DFT results

formula; case; theory; remark; smallest-magnitude principal value of the ¹⁷O hyperfine tensor [MHz]; intermediate-magnitude principal value of the ¹⁷O hyperfine tensor [MHz]; ¹⁷O principal hyperfine coupling constant (largest in magnitude) [MHz]; core spin-polarisation contribution to A_iso(¹⁷O) [MHz]
α-quartz silicon(IV) oxide; Hᵢ-Hf_Si, charge 0, spin 1/2, about C1 symmetry, nucleus: O with 1 Si at 1.60 Å and 1 Hf at 1.92 Å, 2.3 Å from the atom with the most spin; HSE06; this charge is never the stable one; -33.7; -33.9; -53.3; 4.64